Simulation summary

Formula  Symmetry  Theory  Result
CuPd$_{6}$Co$_{2}$  P$\bar{6}$m2  DFT-r2SCAN  Fermi-level DOS projected onto Co 3d orbitals (per eV per Co atom) 1.27; Fermi-level DOS projected onto Pd 4d orbitals (per eV per Pd atom) 0.65; Fermi-level DOS projected onto Cu 3d orbitals (per eV per Cu atom) 0.16
SnPdRhSrSb  P4/nmm  DFT-r2SCAN  Fermi-level DOS projected onto Sb 5p orbitals (per eV per Sb atom) 0.73
Ti10Nb4Ga  C2/m  DFT-r2SCAN  Fermi-level DOS projected onto Ti 3d orbitals (per eV per Ti atom) 1.12; Fermi-level DOS projected onto Nb 4d orbitals (per eV per Nb atom) 0.97; Fermi-level DOS projected onto Ga 4s orbitals (per eV per Ga atom) 0.039; Fermi-level DOS projected onto Ga 4p orbitals (per eV per Ga atom) 0.30
Fe3PdP4  Pm  DFT-r2SCAN  Fermi-level DOS projected onto Fe 3d orbitals (per eV per Fe atom) 0.28; Fermi-level DOS projected onto Pd 4d orbitals (per eV per Pd atom) 0.070; Fermi-level DOS projected onto P 3p orbitals (per eV per P atom) 0.083
Rh$_{2}$La$_{2}$Ca  P4/mbm  DFT-r2SCAN  Fermi-level DOS projected onto Ca 3d orbitals (per eV per Ca atom) 0.28; Fermi-level DOS projected onto La 5d orbitals (per eV per La atom) 0.49; Fermi-level DOS projected onto La 4f orbitals (per eV per La atom) 0.039; Fermi-level DOS projected onto Rh 4d orbitals (per eV per Rh atom) 0.25
SrPd4Sn2  I4/mcm  DFT-r2SCAN  Fermi-level DOS projected onto Sr 4d orbitals (per eV per Sr atom) 0.28; Fermi-level DOS projected onto Pd 4d orbitals (per eV per Pd atom) 0.22; Fermi-level DOS projected onto Sn 5s orbitals (per eV per Sn atom) 0.064; Fermi-level DOS projected onto Sn 5p orbitals (per eV per Sn atom) 0.51
Ti6MoFe5  Immm  DFT-r2SCAN  Fermi-level DOS projected onto Ti 3d orbitals (per eV per Ti atom) 0.32; Fermi-level DOS projected onto Mo 4d orbitals (per eV per Mo atom) 0.51; Fermi-level DOS projected onto Fe 3d orbitals (per eV per Fe atom) 0.59
Sn$_{2}$RuY$_{6}$  P$\bar{6}$2m  DFT-r2SCAN  Fermi-level DOS projected onto Y 4d orbitals (per eV per Y atom) 0.48; Fermi-level DOS projected onto Ru 4d orbitals (per eV per Ru atom) 0.31; Fermi-level DOS projected onto Sn 5s orbitals (per eV per Sn atom) 0.009; Fermi-level DOS projected onto Sn 5p orbitals (per eV per Sn atom) 0.11